Computed values

formula, system, theory, remark, result
clean (0001) facet of Ru, "reaction [C4H9S]* + TiCl4 → Cl* + [C4H9S]TiCl3 at a full inhibitor layer of butanethiol (bound by BuSH → C4H9S* + ½ H2; 5.7 per nm²), less one molecule per cell,, lateral cell area: 1.57 nm²", optB88-vdW//r²SCAN+rVV10, not checked against measurements; the separated products may be too high, reaction energy (from the separated reactants to the separated products) 1.32 eV
surface reaction Al(CH3)3Cl(ads) + Rh(PF3)2(ads) → Rh(CH3)(PF3)2(ads) + Al(CH3)2Cl(ads) on Al/Rh-terminated RhAl(110), -, RPBE//rev-vdW-DF2, this method puts whole depositions too far uphill; a pose with a barely broken bond is lower, reaction energy (each species adsorbed separately) -0.16 eV
the reaction CH3CH(CH3)NCHCH3* → CH3CH(CH3)NCCH3* + H* on Ni/Si-terminated NiSi(111), -, RPBE//rev-vdW-DF2, not checked against measurements, reaction energy (each species adsorbed separately) -0.27 eV
CH3CH2OH* → CH3CH2O* + H* on Cu(111), -, RPBE//rev-vdW-DF2, not checked against measurements, reaction energy (each species adsorbed separately) 0.19 eV
β-Si3N4(0001) with 6.0 NH2 and 6.0 NH per nm², "etch step (*N)2(*NH)Hf(NH2) + HF(g) + H2O(g) → (*N)2(*NH)HfF + H2O(g) + NH3(g) (HF replacing NH2, with H2O as the proton's relay; Hf in place of the reacting Si atom; the site also has a dative bond to *NH), 1.50 nm² cell", RPBE//r²SCAN+rVV10, not checked against measurements, "reaction energy (from the separated reactants to the separated products) -1.49 eV; reaction energy (from the separated reactants to the adsorbed products, before desorption) -1.77 eV; desorption energy of both gaseous products 0.28 eV"
Al(C2H5)2Cl_ads → Al(C2H5)2_ads + Cl_ads on aluminum-terminated Al3Ta(110), -, RPBE//rev-vdW-DF2, this method puts whole depositions too far uphill, reaction energy (each species adsorbed separately) 0.24 eV
"H-covered GaN(0001), strained by +3.0% in its plane", "reaction H* + H* → H2(g) (recombinative desorption) at two neighbouring top atoms (Ga-H and Ga-H), H on three top atoms in four, 1.11 nm² cell", RPBE//r²SCAN+rVV10, not checked against measurements, "reaction energy (to the separated products) 1.91 eV; reaction energy (to the adsorbed products, before desorption) 1.97 eV; desorption energy of the gaseous product -0.06 eV"
clean (110) facet of W, "reaction Ru(cymene)(chd) → RuC16H20* + H* + H* (in which further bonds part too; Ru(cymene)(chd) = (1,3-cyclohexadiene)(p-cymene)ruthenium), lateral cell area: 1.13 nm²", optB88-vdW//r²SCAN+rVV10, not checked against measurements; other bonds change too, "reaction energy (from the separated reactants to the adsorbed products, with the surface annealed) -6.17 eV"
the reaction SiI4* → SiI3* + I* on Si-terminated tetragonal MoSi2(112), -, r²SCAN+rVV10//rev-vdW-DF2, not checked against measurements; an adsorbate has partly split, reaction energy (each species adsorbed separately) -0.68 eV
Rh(CH2CHCH2)(CO)2* + O* → Rh(CH2CHCH)(CO)2* + OH* on Rh(211), -, r²SCAN+rVV10//rev-vdW-DF2, this method puts whole depositions too far uphill; the slab's lower magnetic state isn't used, reaction energy (each species adsorbed separately) -0.27 eV
C2H2* → CHC* + H* on Ir(211), -, RPBE//rev-vdW-DF2, not checked against measurements, reaction energy (each species adsorbed separately) -0.38 eV
methyl-functionalized amorphous SiO2 (model of SiOCH) with 2.8 Si-CH3/nm² and 1.4 OH/nm², "reaction O-H* + Ru(EtCp)(dmpd) → O-Ru(EtCp)* + Hdmpd (Ru(EtCp)(dmpd) = (2,4-dimethylpentadienyl)(ethylcyclopentadienyl)ruthenium) at a full inhibitor layer of (dimethylamino)trimethylsilane (bound by SiMe3(NMe2) + H* → SiC3H9* + C2H7N; 0.7 per nm²), lateral cell area: 1.45 nm²", r²SCAN+rVV10, not checked against measurements; one patch of a glass that a learned potential made; the slab may have a lower form, reaction energy (from the separated reactants to the adsorbed products) 0.10 eV; reaction energy (from the separated reactants to the separated products) 1.77 eV
clean (110) facet of Mo, "reaction MoOCl4 → MoCl4* + O* at a full inhibitor layer of acetylacetone (enol) (bound by Hacac → C5H7O2* + ½ H2; 3.3 per nm²), lateral cell area: 1.54 nm²", rev-vdW-DF2//r²SCAN+rVV10, "not checked against measurements; other bonds change too; the inhibitors move aside, over an unknown barrier", reaction energy (from the separated reactants to the adsorbed products) -0.76 eV
otherwise H-covered Si(001)-2×1 with rebonded SB steps, "reaction PH2* + H* → PH* + H2(g) (elimination from an adsorbed fragment; the group's H leaves with the other site's H) at two neighbouring rebonded atoms at a step's foot (Si-PH2 and Si-H), 4.73 nm² cell", HSE06-D3(BJ)//r²SCAN+rVV10, not checked against measurements, "reaction energy (to the separated products, at the best site found) 1.51 eV"
SiHCl3_ads → SiCl3_ads + H_ads on silicon-terminated Mo5Si3(110), -, r²SCAN+rVV10//rev-vdW-DF2, not checked against measurements, reaction energy (each species adsorbed separately) -1.29 eV
"SiHI* -> SiI* + H* on δ-Ni2Si(100) with Ni termination, in the b < a < c setting", -, rev-vdW-DF2, not checked against measurements; a bond is so stretched that an adsorbate may be little more than its pieces, reaction energy (each species adsorbed separately) 0.11 eV